Calculations on the gas-phase abstraction pathway from SiHCl3 + H to SiCl3 + H2 with ωB97M-V//ωB97X-D3(BJ) yield a reaction enthalpy at 298 K of -42.9 kJ/mol, a Gibbs energy of reaction at 100 °C and 1 bar of -51.0 kJ/mol, a Gibbs energy of reaction at 200 °C and 1 bar of -53.1 kJ/mol, a Gibbs energy of reaction at 300 °C and 1 bar of -55.3 kJ/mol and a Gibbs energy of reaction at 400 °C and 1 bar of -57.4 kJ/mol. Calculations on the gas-phase reaction Al(CH3CH(CH2)CH3)2F → Al(CH3CH(CH2)CH3)(CH3CHCH2)F + CH3 with optB88-vdW//PBE0-D3(BJ) (remark: not checked against measurements) yield a reaction enthalpy at 298 K of 303.1 kJ/mol.